First-principles data

Crystal	Space group	Case	Theory	Remark	Specific surface energy [J/m2]
D022-ScAl₃	-	(112) facet	r²SCAN+rVV10	-	1.35
cubic ordered Mg₀.₇₅Hg₀.₂₅Te	P-43m	(331) facet	r²SCAN+rVV10	-	0.50
Fe3Al2Ge	P-3m1	(11-20) surface	DFT (r2SCAN)	-	1.48
Cu2Ga2Te3S	C2	(20-1) surface	DFT (r2SCAN)	-	0.42
tetragonal La₂Ir₄ZnGe₃	P-4m2	(001) facet	DFT (r2SCAN)	-	1.40
orthorhombic SmNbN₂	Pnma	(012) facet	DFT (r2SCAN)	-	1.75
tetragonal ZrCo₂B₂	I4/mmm	(103) facet, no spin	DFT (r2SCAN)	-	2.73
orthorhombic PrCuGe₂	Cmcm	(131) facet	DFT (r2SCAN)	-	0.88
inverse perovskite Ti₃InN	-	(100) facet	r²SCAN+rVV10	-	2.00
tetragonal GeTe₂	I-42d	(103) facet	r²SCAN+rVV10	-	0.42
1T-NiTe₂	P-3m1	(0001) facet, no spin	r²SCAN+D4	-	0.29
orthorhombic Ca₂₃PdSn₄O₃₂	Cmmm	(001) facet	DFT (r2SCAN)	-	0.79
monoclinic IrIn	C2/m	(10-1) facet	DFT (r2SCAN)	-	1.39
orthorhombic Zr₃SiC	Cmcm	(001) facet	DFT (r2SCAN)	-	2.19
rhombohedral Rh₃₆PtSn₂₃	R3	(0001) facet	DFT (r2SCAN)	-	1.23
tetragonal SrTiO3	I4/mcm	(111) surface	DFT (r2SCAN)	-	1.23
UNi4Pt	F-43m	(311) surface	DFT (r2SCAN)	-	2.21
Zr2Ni7	C2/m	(001) surface, no spin	DFT (r2SCAN)	-	2.38
rhombohedral Zr₃N	R-3c	(11-23) facet	DFT (r2SCAN)	-	1.84
rhombohedral Y₂Cu₁₇	R-3m	(10-11) facet	DFT (r2SCAN)	-	1.54
triclinic Cu₈Ga₇SbO₁₆	P1	(111) facet	DFT (r2SCAN)	may be polar	0.75
tetragonal Zn₂GeS₄	I-4	(001) facet	DFT (r2SCAN)	-	0.61
orthorhombic BaSi₆ON₈	Imm2	(010) facet	DFT (r2SCAN)	-	2.31
tetragonal Zr₂ZnGa₂	P4/mbm	(211) facet	DFT (r2SCAN)	-	1.67
tetragonal Dy₄As₃S	I4/mmm	(001) facet	DFT (r2SCAN)	-	0.77
rhombohedral Y₄Te₂Se	R-3m	(10-11) facet	DFT (r2SCAN)	perhaps lowered by a distortion	0.86
tetragonal ordered LiIn₀.₅Al₀.₅Te₂	I-4	(110) facet	r²SCAN+rVV10	-	0.46
Pd12InBi3	P4/mmm	(112) surface	DFT (r2SCAN)	-	1.12
tetragonal Mg₄Hg₃Sn	P4/mmm	(112) facet	DFT (r2SCAN)	-	0.61
tetragonal Sr₁₆Rh₈Ta₇AsO₄₈	I4/m	(110) facet	DFT (r2SCAN)	may be polar	1.42
Ti2Zn5Ge	Pbam	(010) surface	DFT (r2SCAN)	-	1.83
tetragonal Zr₃BiTe	P4/nmm	(001) facet	r²SCAN+rVV10	-	0.22